{"formula": "Fe2Ni7 (0001)", "sg": "P-31m", "case": "18.1 Å thick layer", "xc": "r2SCAN", "surface energy [J/m2]": 2.00}
{"formula": "NiZnAs (001)", "sg": "P4/nmm", "case": "11.0 Å thick layer", "xc": "PBEsol", "surface energy [J/m2]": 1.02}
{"formula": "Pd8Au3 (100)", "sg": "C2/m", "case": "8.5 Å thick layer", "xc": "PBEsol", "surface energy [J/m2]": 1.88}
{"formula": "Y3ScAg2 (101)", "sg": "P4/mmm", "case": "17.0 Å thick layer", "xc": "r2SCAN", "surface energy [J/m2]": 1.17}
{"formula": "Nb5Fe (100)", "sg": "Cmmm", "case": "4.5 Å thick layer", "xc": "r2SCAN", "remark": "doubtful: it includes the strain energy of another functional's geometry", "surface energy [J/m2]": 2.26}
{"formula": "FeBi2SnO6 (010)", "sg": "P2_1/c", "case": "9.0 Å thick layer", "xc": "PBEsol+U", "remark": "doubtful: it includes the strain energy of another functional's geometry", "surface energy [J/m2]": 0.97}
{"formula": "ZrTi2In5 (100)", "sg": "I4/mmm", "case": "4.3 Å thick layer", "xc": "PBEsol", "surface energy [J/m2]": 1.34}
{"formula": "CdSnZn2Te4", "sg": "I-4", "case": "(100) surface, 9.8 Å film", "xc": "LDA", "remark": "doubtful: it includes the strain energy of another functional's geometry", "surface energy [J/m2]": 0.38}
{"formula": "CsCl-type SmTl (110)", "case": "5.5 Å thick layer", "xc": "PBEsol", "surface energy [J/m2]": 0.71}
{"formula": "Cd4ZnSeTe4", "sg": "Cm", "case": "(010) surface, 6.7 Å film", "xc": "HSE06", "surface energy [J/m2]": 0.26}
{"formula": "In3AlN2As2 (010)", "sg": "Cm", "case": "9.1 Å thick layer", "xc": "HSE06", "remark": "doubtful: it includes the strain energy of another functional's geometry", "surface energy [J/m2]": 0.25}
{"formula": "Nb7Rh6 (10-11)", "sg": "R-3m", "case": "13.3 Å thick layer", "xc": "r2SCAN", "surface energy [J/m2]": 2.62}
{"formula": "Pd3Ag", "sg": "P63/mmc", "case": "(0001) surface, 6.9 Å film", "xc": "HSE06", "remark": "doubtful: it includes the strain energy of another functional's geometry", "surface energy [J/m2]": 1.06}
{"formula": "PdNiTe (010)", "sg": "Pnma", "case": "9.4 Å thick layer", "xc": "HSE06", "remark": "doubtful: it includes the strain energy of another functional's geometry", "surface energy [J/m2]": 0.87}
{"formula": "SrCuMnTe3 (010)", "sg": "P2_1/m", "case": "4.1 Å thick layer", "xc": "r2SCAN", "surface energy [J/m2]": 0.26}
{"formula": "Y2Pd2Cu3", "sg": "C2/m", "case": "(110) surface, 7.7 Å film", "xc": "PBEsol", "surface energy [J/m2]": 1.61}